{"compound": "the reaction Rh(cod)(Cp)* → Rh(cyclo[CCH2CH2CHCHCH2CH2CH])(Cp)* + H* on Rh(211) precovered with 1.1 (Cp) per nm²", "system": "1.78 nm² cell, cod: 1,5-cyclooctadiene", "method": "harmonic transition-state theory on optB88-vdW//rev-vdW-DF2", "remark": "the same calculation in rev-vdW-DF2 missed its lab check on clean surfaces' barriers; an adsorbate's ring lies on the surface, and has nearly left its metal; may be too fast, as any rise to the separated fragments isn't counted", "log10(kf/s⁻¹) at 200 °C": 5.0, "log10(kf/s⁻¹) at 300 °C": 6.4, "log10(kf/s⁻¹) at 400 °C": 7.4}
{"compound": "low-temperature quartz SiO2(0001) with 9.7 F per nm²", "system": "etch step (*O)2SiF2 + CF3(g) → (*O)SiF2(CF3) + *O• (CF3• breaking the Si-O back bond, from the Si side), 1.44 nm² surface cell", "method": "r²SCAN+rVV10", "ZPE(TS) − ZPE(adsorbed state) [eV]": -0.03, "ZPE correction to ETS (referenced to separated reactants) [eV]": -0.02, "zero-point energy change upon adsorption prior to reaction [eV]": 0.02, "ZPE(product) − ZPE(separated reactants) [eV]": -0.01}
{"compound": "Pt atom adsorbed on the surface of a freestanding 1T-HfSe2 monolayer", "method": "hybrid DFT (HSE06)", "remark": "depends on the cell's size; such values missed their lab check", "(2+/+) CTL above the VBM [eV]": -0.30, "(2+/+) CTL below the CBM [eV]": 1.67, "(+2/+1) charge transition level relative to the vacuum level [eV]": -6.44, "(+/0) CTL above the VBM [eV]": -0.02, "donor ionization energy (+/0) [eV]": 1.38, "(+1/0) charge transition level relative to the vacuum level [eV]": -6.15}
{"compound": "aminated monoclinic HfO2(001), with 3.8 bridging NH2 and 3.8 bridging OH per nm², then modified (added HCl: 1.9 per nm²)", "system": "recoil ejection of HfCl from the surface, 25.11 eV recoil along the outward surface normal applied to HfCl as a unit, bridging ligands included, 6 Hf-O and 1 Cl-Hf surface bonds, Hf 3.18 Å beneath the topmost atom, 1.06 nm² supercell, T = 0 K, single MD trajectory, fragment taken as the kicked atoms with any ligands carried along, less any that detached", "method": "r²SCAN molecular dynamics", "remark": "may be off, as the trajectory didn't conserve energy well", "sum of the atomic-sphere magnetic moments of the departing fragment at 104.8 fs [μ_B]": 0.00, "sum of the atomic-sphere magnetic moments of the departing fragment at 133.3 fs [μ_B]": 0.00, "sum of the atomic-sphere magnetic moments of the departing fragment at 167.43 fs [μ_B]": 0.00, "sum of the atomic-sphere magnetic moments of the departing fragment at 204.72 fs [μ_B]": 0.00, "sum of the atomic-sphere magnetic moments of the departing fragment at 255.43 fs [μ_B]": 0.00, "sum of the atomic-sphere magnetic moments of the departing fragment at 309.36 fs [μ_B]": 0.00}
{"compound": "Ni (nickel)", "space_group": "#225", "system": "freestanding 1.4-nm-thick (111)-oriented thin film, 7-atomic-layer-thick film", "method": "r²SCAN on rescaled PBEsol geometries", "remark": "this method missed its lab check on elements' work functions", "work function [eV]": 4.86}
{"compound": "sublimation Ce2(OtBu)8(s) → Ce2(OtBu)8(g)", "system": "crystalline molecular solid, P21/c symmetry, primitive-cell Z = 2", "method": "rev-vdW-DF2", "remark": "this method missed its lab check on differences between like compounds; this functional's sublimation energies depend on the pseudopotentials", "electronic energy change on sublimation (no vibrational terms) [kJ mol⁻¹]": 167.8, "Δ_subH at 298 K [kJ mol⁻¹]": 165.1, "energy required to separate the crystal into isolated molecules frozen at their crystal geometry [kJ mol⁻¹]": 170.8, "ΔE_relax (isolated molecule, crystal geometry → optimized geometry) [kJ mol⁻¹]": -3.0}
{"compound": "β-Si3N4(0001) with 6.0 NH2 and 6.0 NH per nm²", "system": "band of the Si-N stretch of NH2 bonded to Si (mixed with the motion of the slab's own bonds; rock of NH2 bonded to Si; 7 modes per cell) at the reacting site after the step N-MoF5* + NH3 → N-MoF4(NH2)* + HF (earlier: MoF6 binds at N-H and loses F as HF; one surface proton had also moved), 1.5 nm² cell", "method": "r²SCAN+rVV10", "remark": "the product may have lower forms", "avg. bond length (stretching bonds) [Å]": 1.711, "Cartesian force constant of the bonded pair projected onto the bond axis [eV/Å²]": 22.3, "participation of the named motion in the band [%]": 63}
{"compound": "Y2O3(111) (bixbyite, fluorinated, bridging F at 3.1 nm⁻²)", "system": "Si atom (in C3H9Si; bonded to 3 C, and to O of the surface) of reacted SiMe3Cl (split into C3H9Si (on O) and Cl (on Y)), surface concentration Γ = 0.52 nm⁻²", "method": "r²SCAN+rVV10", "remark": "other products may be lower", "min. Si-C bond distance [Å]": 1.85, "largest bonded Si–C distance [Å]": 1.87, "Si–O bond length to the surface [Å]": 1.67, "z − z(top heavy atom of the adsorbate-free surface) [Å]": 1.5}
{"compound": "OH-terminated β-Ga2O3(010) with 5.8 terminal OH/nm² plus 5.8 bridging OH/nm²", "system": "reaction O-Sn(OMe)3* + H2O → O-Sn(OH)(OMe)2* + MeOH (co-reactant's ligand exchange; following O-H* + Sn(OMe)4 → O-Sn(OMe)3* + MeOH; the grafted Sn is bonded to two O and one OH of the surface), 1.37 nm² surface cell", "method": "transition-state theory on HSE06-D3(BJ)//r²SCAN+rVV10", "remark": "r2SCAN+rVV10 missed its lab check on barriers", "log10 k (s⁻¹) for barrier crossing from the adsorbed state, 300 °C": 2.3, "log10 k (s⁻¹) for barrier crossing from the adsorbed state, 400 °C": 3.8}
{"compound": "In-Zn-O in the amorphous phase (In:Zn at. ratio 1:5)", "system": "O atom (neighbours Zn at 1.92 Å (which has 4 O), Zn at 1.95 Å (3 O), Zn at 2.04 Å (4 O), Zn at 2.08 Å (4 O); 3.32 Å from the defect) at an O vacancy (charge 0; the missing O was bonded to 1 In and 3 Zn; nearest metals Zn at 1.7 Å, In at 1.8 Å, Zn at 2.1 Å, Zn at 2.2 Å and Zn at 3.2 Å)", "method": "DFT (r2SCAN)", "remark": "not checked against measurements; a learned potential made the glass; includes a lasting rearrangement of the glass; with the core hole its sign may differ", "initial-state chemical shift of the O 1s binding energy from its mean in the defect-free film [eV]": 0.63, "change in the atom's initial-state O 1s binding energy on introducing the defect [eV]": 0.42}
{"compound": "aqueous cleavage of the Si-Si bond of SiF2-Si on an edge of a ten-atom cage cut from silicon and capped with H, as on a (100) face (a cluster model of silicon) by acid hydrolysis with H3O⁺", "system": "3 additional explicit water molecules, 1 M etchant, associative mechanism", "method": "r²SCAN-D4/SMD//B3LYP-D4", "remark": "this method missed its lab check; no saddle was found, so a constrained structure stands in for it; probably too high, as the hydronium must stay beside the bond", "ΔG of TS1 for Si-O bond formation at 25 °C with respect to the separate reactants [kJ mol⁻¹]": 74.1, "relative Gibbs energy of transition state 3 (separated reactants = 0), Si–Si bond cleavage, 25 °C [kJ mol⁻¹]": 133.7}
{"compound": "Ta transport along the (11-21)/[1-100] symmetric tilt grain boundary in hexagonal close-packed Ru", "method": "DFT (r2SCAN)", "remark": "this method missed its lab check", "Q = E_f + Em along [1-100] (E_f = 0 if no defect must form) [eV]": 3.27, "Q = E_f + Em along [11-2-6] (E_f = 0 if no defect must form) [eV]": 3.27, "change in diffusion activation energy from bulk to boundary (direction of lowest activation energy) [eV]": -1.82, "effective boundary activation energy with segregation, Qgb + E_seg, minus the bulk activation energy (lowest-Q direction) [eV]": -2.16}
{"compound": "NbN (niobium nitride)", "space_group": "#187", "system": "one Cl atom captured by the N monovacancy, Cl adjacent to 6 Nb and 8 N", "method": "DFT (r2SCAN)", "partial charge on chlorine from Bader analysis [e]": -0.95, "V_Bader(Cl) [Å³]": 13.2}
{"compound": "ordered Ga0.5Al0.5Sb", "space_group": "#115", "system": "Ta substitutional on Ga (Ta_Ga), atomically ordered alloy", "method": "hybrid DFT (HSE06)", "highest stable charge state [e]": 1, "lowest stable charge state [e]": 0.00}
{"compound": "amorphous In-Ga-Zn oxide (In:Ga:Zn = 10:1:1)", "system": "In atom (bonded to 5 O; 2.94 Å from the defect) at an O vacancy (charge +2; the missing O was bonded to 3 In and 1 Zn; nearest metals In at 2.0 Å, Zn at 2.2 Å, In at 2.2 Å, In at 2.9 Å and Zn at 3.1 Å)", "method": "HSE06 on r²SCAN geometries", "remark": "such values missed their lab check, which had only other elements; a learned potential made the glass; includes a lasting rearrangement of the glass", "¹¹⁵In nuclear quadrupole coupling constant (C_Q) [MHz]": -209}
{"compound": "Pt (platinum)", "system": "Ge–vacancy pair moving on the Pt sublattice, path: the lowest for long-range travel", "method": "RPBE", "remark": "the same calculation in PBEsol missed its lab check", "lowest principal value of the migration dipole tensor, P_saddle − ⟨P_ground⟩ with the ground state averaged over its orientations (positive when it dilates the lattice) [eV]": 2.1, "second-largest eigenvalue of the migration dipole tensor P_sad − ⟨Pgs⟩, ground state averaged over its orientations, positive sign for dilation [eV]": 2.1, "max. principal value of the migration dipole tensor, transition state minus orientational average of the ground state (> 0 for expansion) [eV]": 7.6}
{"compound": "the reaction HfCpCl3* + SiCl3* → HfCpCl2* + SiCl4* on Si-terminated HfSi(210) (axes b < c < a)", "method": "harmonic transition-state theory on optB88-vdW//rev-vdW-DF2", "remark": "the same calculation in rev-vdW-DF2 missed its lab check on barriers; a lower minimum than the products' lies just after the saddle", "log10 of the backward rate constant in site⁻¹ s⁻¹ at 300 °C and unit coverages": 13.1}
{"compound": "bare Ir(111) surface", "system": "C atom (bonded to 2 H, and to 2 Ir of the surface) of intact adsorbed CH2, surface concentration Γ = 0.98 nm⁻²", "method": "PBEsol ΔSCF on r²SCAN+rVV10 geometries", "remark": "not checked against measurements; at best metastable, as a reacted form is lower", "XPS chemical shift of C 1s vs. C bonded to 4 H in CH4(g) (adsorbate-free surface work function added) [eV]": -2.02}
{"compound": "melt-quenched amorphous InGaZnO4 (quench rate 3 K/ps)", "system": "O atom (neighbours Ga at 1.81 Å (which has 4 O), Zn at 1.97 Å (4 O), Zn at 2.04 Å (5 O)), defect-free quenched configuration #6, spectral broadening 1 eV, measured ZnO peak used as the energy calibration standard", "method": "LAK with a full core hole on r²SCAN geometries", "remark": "such values missed their lab check; a learned potential made the glass", "O K-edge onset energy (σ = 0.25 Mb) [eV]": 531.62, "absorption-weighted mean photon energy ⟨E⟩ at the O K edge from 528 to 548 eV [eV]": 538.30, "X-ray absorption peak energy Ep (O K edge, 1st of 2 peaks) [eV]": 533.2, "energy of the 2nd of 2 maxima in the oxygen K-edge X-ray absorption spectrum [eV]": 541.1}
{"compound": "wurtzite GaN", "space_group": "P63mc", "system": "Ge on Ga's site next to Zn on Ga's site, charge 0, atom: Ge with 4 N at 1.85 to 1.89 Å, part of the defect", "method": "DFT (r2SCAN)", "QTAIM atomic charge of Ge in the ground state [e]": 2.03}
{"compound": "the reaction Al(EtCp)Cl* → Al(EtCp)* + Cl* on Al-terminated Ni2Al3(10-11)", "method": "harmonic transition-state theory on r²SCAN+rVV10//rev-vdW-DF2", "remark": "the same calculation in rev-vdW-DF2 missed its lab check on barriers", "log10(kf/s⁻¹) at 200 °C": 11.0, "log10(kf/s⁻¹) at 300 °C": 11.5, "log10(kf/s⁻¹) at 400 °C": 11.9, "log10 of the backward rate constant in site⁻¹ s⁻¹ at 300 °C and unit coverages": 8.5}
{"compound": "amorphous Al2SiO5", "system": "reaction Si-O + H2 → Si-H + H-O of one molecule with one Si-O bond, at one 1.61 Å bond picked for a low product, with the attacked Si bonded to 4 O, and the leaving O to 1 Si and 1 Al at an angle of 113° to the bond", "method": "r²SCAN+rVV10", "remark": "a learned potential made the glass; other bonds change too", "ZPVE contribution to the reactant-complex energy (w.r.t. the infinitely separated molecule and glass) [eV]": 0.10, "ZPE-corrected minus uncorrected reaction energy (both measured from the free gas and the empty glass) [eV]": 0.24}
{"compound": "Si(100)-(2×1):Br with one Br per dimer Si atom", "system": "one impact of a neutral 50 eV Ar atom, incident at 75° from the normal, on a line that passes 1.18 Å from Br 2.1 Å above the top and 0.66 Å from Br 2.1 Å above the top, slab at 0 K", "method": "r²SCAN molecular dynamics", "remark": "not checked against measurements; one trajectory, not a mean", "outgoing kinetic energy of the scattered argon projectile [eV]": 45.95, "percentage of initial kinetic energy retained by the reflected argon [%]": 91.9, "exit angle of the scattered Ar from the surface normal [degrees]": 75, "angle between the incoming and outgoing velocity vectors of the reflected argon [degrees]": 35}
{"compound": "alpha-beryllium oxide", "system": "Li substitutional on Be neighboring a F substitutional on O (Li_Be–F_O), charge 0, atom: Li with 3 O at 1.79 to 1.80 Å and 1 F at 1.85 Å, part of the defect", "method": "r²SCAN ΔSCF", "remark": "such values missed their lab check, which had only other elements", "ΔEB(Li 1s) relative to Li_Be (q = -1) [eV]": 1.34, "Li 1s BE shift due to initial-state effects, relative to the Li-on-Be defect at q = -1 [eV]": 1.24, "final-state contribution to the Li 1s core-level shift relative to Li on the Be site in charge state -1 [eV]": 0.10}
{"compound": "AlN (aluminum nitride)", "system": "Zn substitutional on Al neighboring a Hf substitutional on Al (Zn_Al–Hf_Al), charge +1, spin 1/2, about Cs symmetry, nucleus: Zn with 4 N at 1.96 to 2.19 Å, part of the defect, 2.19 Å from the atom with the most spin", "method": "hybrid DFT (HSE06)", "quadrupole coupling constant of ⁶⁷Zn [MHz]": 49.0, "EFG asymmetry (Vxx − Vyy)/Vzz": 0.25, "net unpaired spin inside the atomic Voronoi polyhedron [electrons]": 0.050, "s-orbital spin population in the atom's PAW sphere [electrons]": -0.012, "atomic p spin population ρp (PAW sphere) [electrons]": 0.021, "Nd↑ − Nd↓ in the atom's PAW sphere [electrons]": 0.042}
{"compound": "La2O3", "space_group": "P-3m1", "system": "A-type structure, in tension along [2-1-10], other stresses relaxed", "method": "RPBE", "remark": "past the first instability in r2SCAN", "true axial stress σt under 7.5% tensile strain [GPa]": 3.81, "true axial stress σt under 10% tensile strain [GPa]": 5.32, "true axial stress σt under 12.5% tensile strain [GPa]": 6.72, "true axial stress σt under 15% tensile strain [GPa]": 8.03, "true axial stress σt under 17.5% tensile strain [GPa]": 9.18, "true axial stress σt under 20% tensile strain [GPa]": 10.1}
{"compound": "ordered Hf0.5Zr0.5O2", "space_group": "#7", "system": "O vacancy defect neighboring an Y substitutional on Hf (Vac_O–Y_Hf), ordered alloy, lowest-energy configuration for each charge state", "method": "hybrid DFT (HSE06)", "remark": "not checked against measurements", "min eig(Pij), elastic dipole tensor, q = -1, EF − E_VBM = 0 (positive for expansion) [eV]": 3.7, "intermediate principal value of the elastic dipole tensor (positive = expansive) for charge state -1, Fermi level at the VBM [eV]": 7.1, "largest principal elastic dipole component, q = -1, Fermi level referenced to and set at the VBM (positive sign for lattice dilation) [eV]": 10.3}
{"compound": "homogeneous gas-phase silylation step SiH2I2 + Si2Cl6 → SiH2ISiCl3 + SiCl3I", "method": "r²SCAN-D4//ωB97X-D3(BJ)", "remark": "not checked against measurements", "ΔrH(298 K) [kJ mol⁻¹]": 3.9}
{"compound": "ordered In0.25Al0.75P", "space_group": "#215", "system": "Li substitutional on Al (Li_Al), ordered compound, μi set to the pure elements", "method": "rev-vdW-DF2 with HSE06 band edges", "remark": "not checked against measurements", "defect formation energy at mid-gap [eV]": 1.72, "thermodynamically stable charge state at EF = E_VBM + Eg/2 [e]": -2}
{"compound": "the aqueous cleavage of the Si-N bond of SiH(NH2)2-NHSiH3 (a cluster model of hydrogen-rich nitride or polysilazane) by water (helped by H3PO4)", "system": "3 further explicit waters, etchant at 1 mol/L, associative path", "method": "r²SCAN-D4/SMD//B3LYP-D4", "remark": "this method missed its lab check; probably overstates the barrier, as another protonated group would leave first; another of the molecules may react from a side branch more easily; ωB97M-V's Si-N barriers are far below those from measured etch rates", "largest free energy barrier at 25 °C measured from the reactants or any preceding minimum [kJ mol⁻¹]": 41.3, "log10(k_Eyring/s⁻¹) per bond at 25 °C with 1 mol/L etchant": 5.6}
{"compound": "tetragonal germanium dioxide", "system": "Si substitutional on Ge neighboring a Ga substitutional on Ge (Si_Ge–Ga_Ge), +1 charge state, spin-1, near-Cs symmetry", "method": "PBEsol on HSE06 geometries", "remark": "not a gapped ground state in this method", "N↑ − N↓ summed over all Ga atoms [electrons]": -0.01, "N↑ − N↓ summed over all Ge atoms [electrons]": -0.05, "N↑ − N↓ summed over all O atoms [electrons]": 2.06, "N↑ − N↓ summed over all Si atoms [electrons]": -0.01}
{"compound": "Pd2Si (palladium silicide)", "space_group": "#189", "system": "Ni diffusing by the vacancy mechanism, replacing palladium, with a palladium-site vacancy as its partner", "method": "RPBE on r²SCAN geometries", "remark": "the same calculation in r2SCAN missed its lab check", "Ea for diffusion at constant cv [eV]": 0.98}